Formula; Space group; System; Functional; Remark; Result
Fe₅Pt₃; #139; -; HSE06; -; calculated bandgap energy 0.00 eV
Ba₂FeTaO₆; #225; spins 120° spiral; WC; -; "maximum spin magnetic moment on a single atom 3.945 Bohr magnetons; energy difference E − E(ferromagnetic start) -21.78 meV per Fe atom"
HfRuRhIn; #129; -; PBEsol; doubtful; DOS near E_F (about ±0.4 eV) 0.238 states/eV per atom
Ge₂Bi₂S₅; #156; P3m1 order with 21% unlike pairs; rev-vdW-DF2; -; formation energy from the elements -0.34 eV per atom